DFT results

## diamond cubic Si (Fd-3m), interstitial Ta, charge +2, spin 3/2, about Td symmetry, nucleus: Si with 4 Si at 2.35 to 2.44 Å and 1 Ta at 2.79 Å, 2.79 Å from the atom with the most spin, mean of 6 alike
PBEsol on HSE06 geometries results
remark: sensitive to the k-mesh; the isotropic part lacks core polarization
Fermi-contact hyperfine coupling a for silicon-29: -1.53 MHz
A_dip(²⁹Si) (A∥ = A_iso + 2A_dip): -3.17 MHz